First-principles data

[r2SCAN] SrRh6Bi4 in P-6m2, #187: nearest neighbours (Rh–Bi) = 2.67 Å, nearest neighbours (Sr–Bi) = 3.30 Å
[r2SCAN] AgCrIO6 in P-31c, #163: nearest neighbours (I–O) = 1.90 Å, nearest neighbours (Cr–O) = 1.94 Å, nearest neighbours (Ag–O) = 2.38 Å
[r2SCAN] Ti2VMo6 in C2/m, #12: nearest neighbours (Mo–Mo) = 2.65 Å, nearest neighbours (V–Mo) = 2.68 Å, nearest neighbours (Ti–Mo) = 2.70 Å
[r2SCAN] Ba2MgAg2 in P4/mbm, #127: nearest neighbours (Ag–Ag) = 2.88 Å, nearest neighbours (Ba–Ag) = 3.36 Å, nearest neighbours (Mg–Ag) = 3.40 Å
[r2SCAN] Na2ZrSe2S in C2/m, #12: nearest neighbours (Zr–S) = 2.59 Å, nearest neighbours (Zr–Se) = 2.70 Å, nearest neighbours (Na–S) = 2.83 Å, nearest neighbours (Na–Se) = 2.90 Å
[r2SCAN] Hf5Mn4Ga in P4/mmm, #123: nearest neighbours (Hf–Mn) = 2.71 Å, nearest neighbours (Hf–Ga) = 2.85 Å
[r2SCAN] Sr2AgRhO5 in Cmcm: nearest neighbours (Rh–O) = 1.90 Å, nearest neighbours (Ag–O) = 2.22 Å, nearest neighbours (Sr–O) = 2.50 Å
[r2SCAN] ordered ScMg0.75Zn0.25 in P4/mmm, #123: nearest neighbours (Sc–Zn) = 2.91 Å, nearest neighbours (Sc–Mg) = 3.10 Å
[r2SCAN+U] CeV2F8 in C2/m, #12: nearest neighbours (V–F) = 1.94 Å, nearest neighbours (Ce–F) = 2.30 Å
[r2SCAN+rVV10] Ga2AtBr in C2/m: nearest neighbours (Ga–Ga) = 2.43 Å, nearest neighbours (Ga–Br) = 2.56 Å, nearest neighbours (Ga–At) = 2.85 Å
[r2SCAN] Sc3Mn2PtGe3 in Amm2, #38: nearest neighbours (Mn–Ge) = 2.55 Å, nearest neighbours (Pt–Ge) = 2.59 Å, nearest neighbours (Sc–Ge) = 2.82 Å
[r2SCAN] SrRhP in P21/c: nearest neighbours (Rh–P) = 2.27 Å, nearest neighbours (Sr–Rh) = 3.08 Å
[r2SCAN] CeOF2 in P4/mmm, #123: nearest neighbours (Ce–O) = 2.08 Å, nearest neighbours (Ce–F) = 2.28 Å
[r2SCAN] W9C4 in R32, #155: nearest neighbours (W–C) = 2.09 Å
[r2SCAN+U] ZnMn2CrO6 in P1, #1: nearest neighbours (Mn–O) = 1.89 Å, nearest neighbours (Cr–O) = 1.95 Å, nearest neighbours (Zn–O) = 1.96 Å
[r2SCAN] ZrNi2Pd in P4/mmm, #123: nearest neighbours (Ni–Pd) = 2.69 Å, nearest neighbours (Zr–Ni) = 2.69 Å